Sc2RhTe6 [P-31m], (0001) surface by rev-vdW-DF2 => work function 5.34 eV
Ta₂Fe₃Co₄Pd₉ [P4/mmm, #123] by r2SCAN => bulk modulus 194 GPa
Ta₄Co₃Au₂ [I4/mcm, #140], (001) facet by r2SCAN => surface energy 1.79 J/m2
Cs3Ta8Te4Se6S6 [P-6m2] by r2SCAN (remark: the magnetic order is undecided) => net moment 0.00 μB/atom
Mg11ZnSe12 [P3m1] by derived from HSE06, and from the study of doping limits (r2SCAN+rVV10, against HSE06's band edges) => span between the two doping limits 1.50 eV
HfTa₂Co₂CuInSn₂ [P3m1, #156] by r2SCAN => shear modulus 86 GPa, Young's modulus 217 GPa
IrIn₂₀Sb₁₉ [I4̄, #82] by r2SCAN+rVV10 => volume 34.2 Å³/atom
Rh2O3(II)-type aluminium oxide by r2SCAN => net moment 0.00 μB/atom
Sc₂ZrGe₅Te [Pmmn, #59] by r2SCAN => shear modulus 41 GPa, Young's modulus 97 GPa
ordered Ga₀.₂₅Al₀.₇₅P [P6₃mc, #186] by HSE06 => net moment 0.00 μB/atom
ZnV2O6 [C2/c] by r2SCAN+U+rVV10 => net moment 0.00 μB/atom
CuScHf3Ge4Se12 [P21], scheme: MBD-FI, parts: layers by HSE06 without dispersion (on r2SCAN+D4's structures) => exfoliation energy in HSE06 without a dispersion term 4.9 meV/Å²
ScHf6TiN10 [Cm], interstitial He by r2SCAN => binding energy of one added He atom -2.57 eV, volume that one added He atom takes up 6.2 Å³, change of the cell's net moment with one He atom added 0.00 μB
Ba₄Zn₂O [P4/mmm, #123], (001) facet by r2SCAN (remark: on the BaO side of (001), N next to Ba, H to O) => energy of NH3's fragments side by side in r2SCAN -0.66 eV
Y₆AlGe₂S₁₄ [P3, #143] by r2SCAN => energy of formation -1.79 eV/atom
Ba₈PdTa₁₆O₂₄(PO₃)(PO₄)₁₅ [R3, #146] by r2SCAN => density 5.60 g/cm³, energy above competing phases 21 meV/atom, cohesive energy 6.43 eV/atom
Fe26Pt3 [R3m] by r2SCAN => surface energy of the lowest termination of the easiest face 2.11 J/m², share of Pt in the easiest face as seen from above 9 %
Li₂GdScNb₂₀O₃₂ [P1, #1] by HSE06 => energy of formation -2.44 eV/atom
K₅As₄ [P2₁, #4] by r2SCAN+rVV10 => energy of formation -0.51 eV/atom; vs experiment: K5As4 (C2/m): formation enthalpy -452.7 kJ/mol (298 K)
BaLuGaO2Se2 [Pnma] by r2SCAN+rVV10 => volume 22.2 Å³/atom
KGaSiTe₄ [P4/nbm, #125] by r2SCAN+rVV10 => net moment 0.00 μB/atom
CsCdInS₃ [C2/c, #15], Na-for-Cd substitution by the study of a defect (r2SCAN+rVV10, against HSE06's band edges) => defect's formation energy in mid-gap, under the growth that favours it 0.63 eV
ordered Zr₀.₀₆₂₅Ti₀.₉₃₇₅O₂ [I4̄m2, #119] by r2SCAN => bulk modulus 197 GPa
CaLa₂Pt₃As₃ [R3̄c, #167] by r2SCAN => bulk modulus 103 GPa